Simulation summary

A (10-10)-oriented surface of CaSn2Te3 (P-3m1, No. 164) (film thickness 3.9 Å) was studied in r²SCAN+rVV10, where its electron affinity χ equals 4.1 eV.
Within r2SCAN, a 2D form of SnS is found to have an electron affinity χ of 3.1 eV.
Within HSE06@PBE, a (110)-oriented surface of laurite (RuS2) (film thickness 7.9 Å) is found to have an electron affinity χ of 4.6 eV.
Within BEEF-vdW, the (010) surface of CdZnS2 (Cm) (9.8 Å film) is found to have an electron affinity χ of 4.3 eV.
Within PBEsol, a (010)-oriented surface of Y2LuScO6 (P2_1/c, No. 14) (film thickness 10.9 Å) is found to have an electron affinity χ of 2.2 eV.
A (110)-oriented surface of Cu2SiSeTe2 (Cmc2_1, No. 36) (film thickness 12.1 Å) was studied in LDA, where its electron affinity χ equals 4.8 eV.
Within PBEsol, the (010) surface of InGaSe3 (Cc) (17.9 Å film) is found to have an electron affinity χ of 4.7 eV.
A (11-20)-oriented surface of Sr3Bi2 (P-3m1, No. 164) (film thickness 5.6 Å) was studied in PBEsol, where its electron affinity χ equals 2.9 eV.
Within PBEsol+D3(BJ), the (100) surface of RbCu2I3 (Pnma) (13.9 Å film) is found to have an electron affinity χ of 2.4 eV.
Within r²SCAN+SOC, a (001)-oriented surface of InGa2AlS6 (C2/c, No. 15) (film thickness 6.2 Å) is found to have an electron affinity χ of 4.2 eV.
The (110) surface of rock-salt SrS (Fm-3m) (4.2 Å film) was studied in vdW-DF, where its electron affinity χ equals 1.3 eV.
The (100) surface of Al5PAsSb3 (Imm2) (8.4 Å film) was studied in vdW-DF2, where its electron affinity χ equals 4.0 eV.